DFT results

At the r2SCAN+rVV10 level, a surface N atom (bonded to 5 Ta, and to Ti of the adsorbate; 0.6 Å below the adsorbate-free surface's top heavy atom) beside intact adsorbed TiCl4 on distorted cubic TaN(100) without adsorbates (adsorbate coverage of 0.65 per nm²) (remark: the thin slab distorts; the surface is metastable, as it has a lower form) shows a shortest bond length N-Ta of 2.20 Å, a longest bond length N-Ta of 2.25 Å and a bond length N-Ti (to the adsorbate) of 2.03 Å.